First-principles data

AlN, N–Ge defect pair (N<sub>i</sub>–Ge<sub>Al</sub>) | r²SCAN | binding energy (positive if they attract) (Ge_Al(+1) + N_i(+1) → Ge_Al–N_i(+2)): -0.82 eV | binding energy (positive if they attract) (Ge_Al(+1) + N_i(0) → Ge_Al–N_i(+1)): 0.04 eV | binding energy (positive if they attract) (Ge_Al(+1) + N_i(-1) → Ge_Al–N_i(0)): 0.82 eV | binding energy (positive if they attract) (Ge_Al(-1) + N_i(-1) → Ge_Al–N_i(-2)): 1.34 eV